CsRbH2Te2 (space group Pm, No. 6) | EV93 (remark: doubtful) | effective mass of electrons: 0.83 m_0
ZnSnSe3 (space group R-3, No. 148) | r2SCAN | effective mass of electrons: 0.11 m_0
CsRbYInO4 (space group P2/m) | r²SCAN+D3(BJ) | effective mass of electrons: 0.34 m_0
K2HgPbO4 (space group P2/m, No. 10) | mBJ | effective mass of electrons: 0.51 m_0
RaMgBiH (space group P3m1, No. 156) | HSE06 | effective mass of electrons: 0.22 m_0
Cs2BaH4 (space group I4/mmm) | OFR2 | effective mass of electrons: 0.75 m_0
In2Ga2AlAs5 (space group I-4m2, No. 119) | SCAN+rVV10 | effective mass of electrons: 0.04 m_0
Bi2ScAlO6 (space group R-3, No. 148) | PBEsol | effective mass of electrons: 0.52 m_0
Cd2ZrO4 (space group Imma, No. 74) | r²SCAN+D3(BJ) | effective mass of electrons: 0.33 m_0
BaCaCdSe3 (space group Cmcm, No. 63) | TASK | effective mass of electrons: 0.35 m_0
Y2GaAlN4 (space group I-4, No. 82) | SCAN (remark: doubtful) | effective mass of electrons: 0.70 m_0
BeAg2SiS4 (space group I-4) | r2SCAN | effective mass of electrons: 0.26 m_0
GaBNP (space group P3m1, No. 156), under biaxial strain of -3.6% in the (0001) plane | BLYP | effective mass of electrons: 0.23 m_0
CsRbHgGeSe4 (space group I-4, No. 82) | HLE17 | effective mass of electrons: 0.56 m_0
AgAlSe2O8 (space group C2/m, No. 12) | PBEsol | effective mass of electrons: 0.46 m_0
Te3SeO8 (space group Ama2, No. 40) | PBEsol+D3(BJ) | effective mass of electrons: 1.05 m_0
Rb3KS2 (space group P-4m2, No. 115) | LDA | effective mass of electrons: 0.32 m_0
CsRbAu2 (space group P4/mmm, No. 123) | r²SCAN+D3(BJ) | effective mass of electrons: 0.25 m_0
MgSeO4 (space group Pmn21, No. 31) | BLYP | effective mass of electrons: 0.52 m_0
InAlGaP3 (space group Cc, No. 9) | optB88-vdW | effective mass of electrons: 0.11 m_0
Li2TeBr4I2 (space group I4/m, No. 87) | r2SCAN | effective mass of electrons: 0.51 m_0
Cs2SrSnCl6 (space group Fm-3m) | PBEsol | effective mass of electrons: 0.54 m_0
Lu2Sc2S4BrCl3 (space group Fmm2, No. 42) | rVV10 | effective mass of electrons: 1.60 m_0
TiSn3S3Se5 (space group P3m1, No. 156) | optPBE-vdW (remark: doubtful) | effective mass of electrons: 0.60 m_0